Calculated properties

When the reaction C5H7O2* + H2O → Hacac + OH* at a full inhibitor layer of acetylacetone (enol) (bound by Hacac + OH* → C5H7O2* + H2O; 2.0 per nm²) on amorphous TiO2 with 4.1 OH per nm² (1.46 nm² cell) is calculated with r2SCAN+rVV10 (remark: one patch of a glass that a learned potential made), the zero-point vibrational energy (ZPVE) correction to the transition-state energy vs separated reactants is 0.08 eV.
We ran r2SCAN+rVV10 on the reaction Si-N + H2O → Si-OH + H-N of one molecule with one Si-N bond in hydrogenated amorphous silicon carbonitride (SiCN:H) with 21% H (modelled as Si46N32C26H28) (at one 1.81 Å bond picked as typical, with the attacked Si bonded to 3 N and 1 C, and the leaving N to 3 Si at angles of 113° and 121° to the bond) (remark: the glass is a bond-switching model; other bonds change too; this glass's gap and easiest reactions may be those of defects; the highest of 2 saddles; rough, as the saddle's unstable mode wasn't resolved) and found that its zero-point vibrational energy (ZPVE) correction to the saddle-point energy relative to the free molecule and the gas-free glass is 0.11 eV.
We ran r2SCAN+rVV10 on the reaction Si-H + CH3OH → Si-OCH3 + H2 of one molecule with one Si-H bond in hydrogenated amorphous silicon carbonitride (SiCN:H) with 39% H (modelled as Si36N22C28H54) (at one 1.49 Å bond picked for a low transition state, with the attacked Si bonded to 1 H, 2 N and 1 C, and the leaving H to 1 Si) (remark: the glass is a bond-switching model; other bonds change too) and found that its zero-point vibrational energy (ZPVE) correction to the saddle-point energy relative to the free molecule and the gas-free glass is -0.09 eV.
We ran r2SCAN+rVV10 on the reaction Si-O + H2 → Si-H + H-O of one molecule with one Si-O bond in carbon-bridged OSG (SiCOH) with bridging CH2:O = 1:3 (model Si32C16O48H32) (for one 1.63 Å Si–O bond selected for low transition-state energy, attacked Si coordinated by 3 O and 1 C, leaving O by 2 Si, Si–O–Si angle 127°) (remark: the glass is a bond-switching model; the highest of 2 saddles) and found that its zero-point vibrational energy (ZPVE) correction to the saddle-point energy relative to the free molecule and the gas-free glass is 0.12 eV.
When the reaction Hf-O + H2O → Hf-OH + H-O of one molecule with one Hf-O bond in HfSiO4 with an amorphous structure (for one representative 2.07 Å Hf–O bond, attacked Hf coordinated by 6 O, leaving O by 3 Hf, at 98° and 138° to the breaking bond) is calculated with r2SCAN+rVV10 (remark: a learned potential made the glass; other bonds change too; the attacked bond doesn't fully break), the zero-point vibrational energy (ZPVE) correction to the saddle-point energy relative to the free molecule and the gas-free glass is -0.01 eV and the ZPE(products) − ZPE(free reactant molecule) − ZPE(empty glass) is 0.09 eV.
We ran r2SCAN+rVV10 on the reaction Zr-O + H2 → Zr-H + H-O of one molecule with one Zr-O bond in amorphous ZrO2 (at one 2.16 Å bond picked for a low product, with the attacked Zr bonded to 6 O, and the leaving O to 3 Zr at angles of 101° and 102° to the bond) (remark: a learned potential made the glass; other bonds change too; the attacked bond doesn't fully break; includes a lasting rearrangement of the glass) and found that its zero-point vibrational energy (ZPVE) correction to the saddle-point energy relative to the free molecule and the gas-free glass is 0.19 eV and its ZPE(products) − ZPE(free reactant molecule) − ZPE(empty glass) is 0.26 eV.
We ran r2SCAN+rVV10 on the reaction Si-O + H2O → Si-OH + H-O of one molecule with one Si-O bond in amorphous Na2Si2O5 (at one 1.56 Å bond picked as typical, with the attacked Si bonded to 4 O, and the leaving O to 1 Si and 3 Na at angles of 112°, 113° and 144° to the bond) (remark: a learned potential made the glass; other bonds change too; the attacked bond doesn't fully break; includes a lasting rearrangement of the glass) and found that its zero-point vibrational energy (ZPVE) correction to the saddle-point energy relative to the free molecule and the gas-free glass is 0.01 eV and its ZPE(products) − ZPE(free reactant molecule) − ZPE(empty glass) is 0.14 eV.
When the reaction Si-O + NH3 → Si-NH2 + H-O of one molecule with one Si-O bond in amorphous Al2SiO5 (at one 1.66 Å bond picked as typical, with the attacked Si bonded to 4 O, and the leaving O to 1 Si and 2 Al at angles of 106° and 116° to the bond) is calculated with r2SCAN+rVV10 (remark: a learned potential made the glass; other bonds change too; the attacked bond doesn't fully break), the zero-point vibrational energy (ZPVE) correction to the saddle-point energy relative to the free molecule and the gas-free glass is 0.07 eV and the ZPE(products) − ZPE(free reactant molecule) − ZPE(empty glass) is 0.13 eV.
When the reaction Si-N + H2S → Si-SH + H-N of one molecule with one Si-N bond in SiN:H (amorphous, H content 20 at.%, model Si44N62H26) (one typical 1.77 Å Si–N bond, bonded neighbours: 1 H and 3 N for the target Si, 3 Si for the outgoing N, whose back-bonds lie at 106° and 126° to the bond) is calculated with r2SCAN+rVV10 (remark: the glass is a bond-switching model; other bonds change too; the highest of 2 saddles; rough, as the saddle's unstable mode wasn't resolved; a higher saddle may lie on the way), the zero-point vibrational energy (ZPVE) correction to the saddle-point energy relative to the free molecule and the gas-free glass is 0.10 eV.
When the reaction Ru(dmpd)* + H2 → RuH* + Hdmpd on amorphous SiO2 with 4.1 OH per nm², carrying the product of O-H* + Ru(dmpd)2 → O-Ru(dmpd)* + Hdmpd (1.45 nm² surface unit cell) is calculated with r2SCAN+rVV10 (remark: one patch of a glass that a learned potential made; the precursor's own reaction is doubtful; the slab has a lower form), the zero-point vibrational energy (ZPVE) correction to the transition-state energy vs separated reactants is 0.12 eV.
We ran r2SCAN+rVV10 on the reaction Si-C + NH3 → Si-NH2 + H-C of one molecule with one Si-C bond in SiCO glass without hydrogen (carbon content 9 at.%, represented by Si42C10O64) (at a 1.97 Å scissile bond chosen as representative, where the attacked silicon has 3 O and 1 C ligands and the leaving carbon binds 4 Si, its other bonds at 100°, 110° and 111° to this one) (remark: the glass is a bond-switching model; rough, as the saddle's unstable mode wasn't resolved) and found that its zero-point vibrational energy (ZPVE) correction to the saddle-point energy relative to the free molecule and the gas-free glass is 0.20 eV.
We ran r2SCAN+rVV10 on the reaction B-N + H2O → B-OH + H-N of one molecule with one B-N bond in amorphous SiBCN network in which 8% of the atoms are hydrogen (simulation cell Si28B24N54C8H10) (for one representative 1.43 Å B–N bond, attacked B coordinated by 3 N, leaving N by 3 B, at 111° and 123° to the breaking bond) (remark: the glass is a bond-switching model; this glass's gap and easiest reactions may be those of defects; the attacked bond doesn't fully break) and found that its zero-point vibrational energy (ZPVE) correction to the saddle-point energy relative to the free molecule and the gas-free glass is -0.01 eV and its ZPE(products) − ZPE(free reactant molecule) − ZPE(empty glass) is 0.13 eV.
When the etch step (*N)2SnF2 + HCl(g) → (*N)SnClF2 + *NH (HCl breaking the Sn-N back bond; once the site has reacted with 1 HF; Sn in place of the reacting Si atom; the site also has a dative bond to *NH2) on β-Si3N4(0001) with 6.0 NH2 and 6.0 NH per nm² (1.50 nm² cell) is calculated with r2SCAN+rVV10, the change in zero-point energy from the separated reactants to the transition state is 0.03 eV and the ΔE_ZPE for forming the product from the separated reactants is 0.12 eV.
We ran r2SCAN+rVV10 on the reaction Si-Si + H2O → Si-OH + H-Si of one molecule with one Si-Si bond in amorphous Si:H at 10 at.% H concentration (cell composition H12Si108) (reaction at one typical bond 2.35 Å long, with 4 Si around the attacked silicon and 4 Si around the outgoing one, whose remaining bonds lie 98°, 100° and 102° from the reacting bond) (remark: a learned potential made the glass; other bonds change too; some cells of the glass have a lower form; the highest of 3 saddles) and found that its zero-point vibrational energy (ZPVE) correction to the saddle-point energy relative to the free molecule and the gas-free glass is -0.10 eV.
When the reaction In-O + H2O → In-OH + H-O of one molecule with one In-O bond in In2O3 with an amorphous structure (attack at In 5-fold coordinated by O, leaving O 3-fold coordinated by In at 90° and 143° to the reacting bond, one 2.07 Å bond chosen for low TS and product energies) is calculated with r2SCAN+rVV10 (remark: a learned potential made the glass; other bonds change too; rough, as the saddle's unstable mode wasn't resolved; the attacked bond doesn't fully break; a higher saddle may lie on the way), the zero-point vibrational energy (ZPVE) correction to the saddle-point energy relative to the free molecule and the gas-free glass is 0.05 eV.
When the reaction Si-CH3 + H2 → Si-H + CH4 of one molecule with one Si-CH3 bond in organosilicate glass (SiCOH) with two methyl groups to three Si (modelled as Si27C18O45H54) (at one 1.83 Å bond picked as typical, with the attacked Si bonded to 3 O and 1 C, and the leaving C to 3 H and 1 Si at angles of 109°, 111° and 112° to the bond) is calculated with r2SCAN+rVV10 (remark: the glass is a bond-switching model; other bonds change too), the zero-point vibrational energy (ZPVE) correction to the saddle-point energy relative to the free molecule and the gas-free glass is 0.14 eV.
When the reaction Si-Si + HF → Si-F + H-Si of one molecule with one Si-Si bond in Si52N56H16 supercell representing Si-rich amorphous SiN:H with 13 at% H (at one 2.44 Å bond picked for a low product, with the attacked Si bonded to 3 N and 1 Si, and the leaving Si to 3 N and 1 Si at angles of 90°, 114° and 119° to the bond) is calculated with r2SCAN+rVV10 (remark: the glass is a bond-switching model; the highest of 2 saddles; a higher saddle may lie on the way), the zero-point vibrational energy (ZPVE) correction to the saddle-point energy relative to the free molecule and the gas-free glass is -0.05 eV.
When the reaction Ca-O + H2O → Ca-OH + H-O of one molecule with one Ca-O bond in CaMgSi2O6 with an amorphous structure (at one 2.24 Å bond picked for a low transition state, with the attacked Ca bonded to 5 O, and the leaving O to 1 Si, 1 Mg and 1 Ca at angles of 99° and 107° to the bond) is calculated with r2SCAN+rVV10 (remark: a learned potential made the glass; other bonds change too; the attacked bond doesn't fully break), the zero-point vibrational energy (ZPVE) correction to the saddle-point energy relative to the free molecule and the gas-free glass is 0.02 eV and the ZPE(products) − ZPE(free reactant molecule) − ZPE(empty glass) is 0.11 eV.